Calculated properties

With r2SCAN+rVV10, from the optical spectrum, we obtain for trigonal LuBr₂ [P3̄m1] a Drude plasma frequency of 3.95 eV.

Calculations on Sc2Zr3S7 [P-1] (wavelength: 633, thickness: 200) with PBEsol, from the optical spectrum yield a Drude plasma frequency of 3.83 eV.

With r2SCAN+rVV10, from the optical spectrum, we obtain for hexagonal CuSe [P6̄m2] a Drude plasma frequency of 3.34 eV.

With r2SCAN+rVV10, from the optical spectrum, we obtain for orthorhombic KNa₄In₂ [Pmmn] a Drude plasma frequency of 3.13 eV.

With r2SCAN, from the optical spectrum, we obtain for tetragonal Li₂AgSn₂ [I4₁/amd] a Drude plasma frequency of 4.46 eV.

With r2SCAN, from the optical spectrum, we obtain for YPd2Sb [Fm-3m] a Drude plasma frequency of 3.49 eV.

With r2SCAN, from the optical spectrum, we obtain for cubic LiPdGa [F4̄3m] a Drude plasma frequency of 6.69 eV.

With r2SCAN, from the optical spectrum, we obtain for CaNbO3 [Imma] a Drude plasma frequency of 4.22 eV.

With PBEsol, from the optical spectrum, we obtain for Pd10Pt12Cu5 [F-43m] (wavelength: 633, thickness: 10) a Drude plasma frequency of 4.76 eV.

Calculations on orthorhombic ZrSi₂ [Cmcm] with r2SCAN+rVV10, from the optical spectrum yield a Drude plasma frequency of 3.72 eV.

With PBE, from the optical spectrum, we obtain for Na2AuC6 [P-3m1] (wavelength: 633, thickness: 10) a Drude plasma frequency of 4.02 eV.

With r2SCAN+rVV10, from the optical spectrum, we obtain for Ca2MgN [R-3m] a Drude plasma frequency of 4.71 eV.